First-principles data

dissociation of adsorbed CH3 into adsorbed CH2 and H on the Co/Si-terminated CoSi(100) surface | harmonic transition-state theory on r2SCAN+rVV10//rev-vdW-DF2 (remark: the same calculation in rev-vdW-DF2 missed its lab check on barriers; the slab's lower magnetic state isn't used) | log₁₀ of the forward rate constant kf (s⁻¹) at 200 °C 7.9 | log₁₀ of the forward rate constant kf (s⁻¹) at 300 °C 8.8 | log₁₀ of the forward rate constant kf (s⁻¹) at 400 °C 9.4 | 300 °C reverse rate constant per site at unit coverages, log10(k/s⁻¹) 12.7
amorphous InGaZnO4 with a low mass density of 4.75 g cm⁻³, Ga atom (bonded to 4 O; 3.61 Å from the defect) at interstitial H (charge -1; as H on metal; nearest metals Ga at 1.5 Å, Ga at 3.6 Å, Ga at 3.6 Å and Zn at 3.9 Å) | LAK on r2SCAN geometries (remark: such values missed their lab check; a learned potential made the glass; usually not the lowest form at this charge) | ⁷¹Ga quadrupole coupling C_Q (eQV_zz/h) 9.7 MHz